{"compound": "TiAl3 (001) grown on MoSe2 (0001)", "method": "r2SCAN+rVV10", "shortest distance across the interface [Å]": 2.53, "interface dipole Δ [eV]": -0.226}
{"compound": "In3Pt–a-Al2O3 interface", "method": "r2SCAN", "remark": "a learned potential made the glass; this method failed a lab check: effective work function on HfO₂", "effective metal work function [eV]": 3.96}
{"compound": "CuInW2O8", "space_group": "C2/c", "method": "TASK", "theoretical TASK band gap indirectness (E_dir − E_g) [eV]": 0.05}
{"compound": "Rb2PtC2 (10-10) grown on MgS (100)", "method": "r2SCAN+rVV10", "work of separation [J m-2]": 0.195, "shortest distance across the interface [Å]": 3.66, "interface dipole Δ [eV]": -0.370}
{"compound": "Mn3W–a-Al2O3 interface", "method": "r2SCAN with HSE06 band edges", "remark": "a learned potential made the glass; doubtful", "p-type Schottky barrier height [eV]": 4.19}
{"compound": "Cu2ZnSnSe4 (001) grown on BiOF (001)", "method": "r2SCAN+rVV10", "work of separation [J m-2]": 0.674, "shortest distance across the interface [Å]": 2.07, "interface dipole Δ [eV]": 0.768}
{"compound": "Fm-3m Cu(110) on I41/a ZrGeO4(001), fit 3", "method": "r2SCAN+rVV10 with HSE06 band edges", "remark": "this method failed a lab check: a barrier's change between two metals on one substrate", "n-type Schottky barrier height [eV]": 1.45, "p-type Schottky barrier height [eV]": 4.37}
{"compound": "Fm-3m TbN(100) on P63/mmc MoSe2(0001)", "method": "r2SCAN+rVV10", "work of separation [J m-2]": 0.613, "shortest distance across the interface [Å]": 3.16, "interface dipole Δ [eV]": -1.10}
{"compound": "SrTl (110) contact on TiNiSn (110)", "method": "r2SCAN+rVV10 with HSE06 band edges", "remark": "this method failed a lab check: a barrier's change between two metals on one substrate", "n-type Schottky barrier height [eV]": 0.0357, "p-type Schottky barrier height [eV]": 0.560}
{"compound": "ZnGa2O4 (110) grown on B6As (10-11)", "method": "r2SCAN+rVV10", "work of separation [J m-2]": 1.83, "shortest distance across the interface [Å]": 1.40, "interface dipole Δ [eV]": -0.423}
{"compound": "bilayer with SnS on top of PbFI", "method": "HSE06 with r2SCAN's spin-orbit shift", "theoretical energy gap of PbFI [eV]": 2.77, "theoretical energy gap of SnS [eV]": 2.13}
{"compound": "Cs2HgO2 (001) grown on InP (100), fit 2", "method": "r2SCAN+rVV10", "work of separation [J m-2]": 0.561, "shortest distance across the interface [Å]": 2.23, "interface dipole Δ [eV]": -3.71}